First-principles data

We ran r2SCAN on Ca2CuO3 (space group Immm) (+3.6% shear strain between [001] and [100]) and found that its electronic DOS in a window of about ±0.2 eV centered on the Fermi energy is 0.115 states/eV per atom, its strain energy per atom is 2.504 meV atom⁻¹ and its shear component of the stress tensor is 1.779 GPa. When hexagonal TaWSe4 (space group P-6m2, hexagonal) is calculated with LAK, the electronic DOS in a window of about ±0.2 eV centered on the Fermi energy is 0.389 states/eV per atom.